[TM] tetragonal RuCo₈ [I4/mmm]: net magnetization = 1.58 Bohr magnetons per atom
[r2SCAN+rVV10] monoclinic ordered PtSSe₀.₅Te₀.₅ [P2/m], neutral Se vacancy, 24-atom supercell, elemental reference states: formation energy = 2.06 eV
[HISS] orthorhombic LiBi₃O₄At₂ [Amm2], (110) slab, 7.9 Å slab (remark: doubtful: it includes the strain energy of another functional's geometry): specific surface energy = 0.43 J/m^2
[r2SCAN] tetragonal Sc₃Pd₂ [P4/mbm]: heat of formation = -0.73 eV atom⁻¹
[LDA] orthorhombic Mn₃FeNi₁₂ [Cmmm]: DOS within ~0.4 eV of E_F = 0.983 states/eV per atom, electron spin polarization in an energy window around E_F = -10.50 %, largest local magnetic moment (spin contribution) = 3.462 Bohr magnetons
[optB88-vdW] Nb₅Pd₄As₄, (110) surface slab, ~7 Å thick: calculated electronic band gap = 0.00 eV
[r2SCAN+rVV10] rhombohedral Pt₂NiGe₄ [R3̄m]: DOS within ~0.4 eV of E_F = 0.346 states/eV per atom
[HSE06] trigonal NaSrCuF₆ [P312], neutral Ar interstitial, 27-atom supercell, elemental reference states (remark: doubtful: it includes the strain energy of another functional's geometry): formation energy = 1.66 eV
[PBEsol] monoclinic BaPb₂Ti₃O₉ [Pm], neutral Ba-on-Pb antisite defect (site 1 of 2), 30-atom supercell, elemental reference states: formation energy = -4.21 eV
[HISS] rhombohedral Hf₂CoNiSi₂ [R3m]: DOS within ~0.4 eV of E_F = 0.205 states/eV per atom, electron spin polarization in an energy window around E_F = -92.14 %, largest local magnetic moment (spin contribution) = 1.493 Bohr magnetons
[HISS] Ca2NH [R-3m], (11-20) surface, 7.1 Å film (remark: doubtful: it includes the strain energy of another functional's geometry): specific surface energy = 1.26 J/m^2
[HSE03] Cs2MgI4 [I4/mmm], (100) surface, 8.7 Å film (remark: doubtful: it includes the strain energy of another functional's geometry): specific surface energy = 0.11 J/m^2
[HSE06] tetragonal magnesium germanium phosphide (MgGeP₂) [I4̄2d], Pd-for-Mg substitution, 1 out of 8: calculated largest E_g near the Fermi energy = 0.725 eV, calculated energy of the lowest unoccupied state relative to the highest occupied state = 0.696 eV [lab value: undoped MgGeP2 (sphalerite, F-43m): band gap = 2.0 eV]
[SevenNet-0+D3(BJ) (machine-learned potential)] orthorhombic Cd₂HgS₃ [Cmc2₁]: cell volume per atom = 25.6 Å³/atom
[revTPSS] orthorhombic ordered CdS₀.₁₂₅Se₀.₂₅Te₀.₆₂₅ [Pmm2], neutral Se-on-Te antisite defect (site 1 of 3), 32-atom supercell, elemental reference states (remark: doubtful: it includes the strain energy of another functional's geometry): formation energy = -0.40 eV
[rVV10] cubic MgTaRuCo [F4̄3m], neutral Ru-on-Mg antisite defect, 32-atom supercell, elemental reference states (remark: doubtful: it includes the strain energy of another functional's geometry): formation energy = 1.62 eV
[PBEsol] MnPtCu2 [I4/mmm], (100) surface, 7.4 Å film: net magnetization = 1.11 Bohr magnetons per atom
[mBEEF] HfTiSSe3 [P3m1]: DOS within ~0.4 eV of E_F = 0.231 states/eV per atom
[rev-vdW-DF2] V3W3N4 [P4mm], (110) surface, 8.2 Å film: DOS within ~0.2 eV of E_F = 0.677 states/eV per atom
[r2SCAN] ScAsTe [Pnma], (010) surface, 7.8 Å film: nearest-neighbor distance averaged over all atoms = 2.654 Å, film thickness (nucleus to nucleus) = 6.491 Å, minimum nearest-neighbour distance = 2.441 Å
[r2SCAN] monoclinic BaH₂O₇Cl₂ [C2/c], Br-for-Cl substitution, 1 out of 4: calculated largest E_g near the Fermi energy = 5.083 eV, calculated energy of the lowest unoccupied state relative to the highest occupied state = 5.083 eV
[HSE06] D024 TiPt₃, Ge-for-Ti substitution (site 2 of 2), 1 out of 12: DOS within ~0.4 eV of E_F = 0.252 states/eV per atom
[HISS] rhombohedral Y₃Se₂ [R3̄c], (101̄1) slab, 11.3 Å slab: DOS within ~0.2 eV of E_F = 0.583 states/eV per atom
[r2SCAN+SOC] Fr2ScAgCl6 [Fm-3m], (110) surface, 14.7 Å film (remark: doubtful: it includes the strain energy of another functional's geometry): specific surface energy = 0.23 J/m^2